Computed values

According to PBEsol, SiO2 (space group I-42d, No. 122) (temperature: 600) has a lattice thermal conductivity in its best direction at 600 K by the Boltzmann equation in PBEsol of 4.07 W/(m K), a mean lattice thermal conductivity with one isotope of each element at 600 K by the Boltzmann equation in PBEsol of 4.07 W/(m K), a share of the heat-carrying phonons' scattering that is by four-phonon collisions at 600 K by the Boltzmann equation in PBEsol of 45.0 %, a free path beyond which half of the heat is carried at 600 K by the Boltzmann equation in PBEsol of 2.4 nm, a lattice thermal conductivity along a at 600 K by the Boltzmann equation in PBEsol of 4.07 W/(m K) and a lattice thermal conductivity along b at 600 K by the Boltzmann equation in PBEsol of 4.07 W/(m K).